Computed values

- Sr2O5I in C2: DFT-LDA DOS near EF (about ±0.2 eV) 0.422 states/eV per atom